Calculated properties

- Ge (Fd-3m), ordered alloy with phosphorus at a site fraction x = 1/16 on the germanium sublattice, Ge15P (F-43m), uncharged cell: DFT-r2SCAN (remark: good to about 1 Å³) volume change per P atom relative to the pure host -0.4 Å^3